Calculations on intermetallic Ti$_{7}$CoCu$_{8}$ (space group Pmm2) (under uniaxial strain of +3% in the [001] direction) with DFT-PBEsol yield a D(E) averaged from about 0.4 eV below to about 0.4 eV above E$_{F}$ of 0.666 states/eV per atom, an elastic strain energy of 3.215 meV per atom and an axial stress under uniaxial loading (tensile positive) of 2.630 GPa.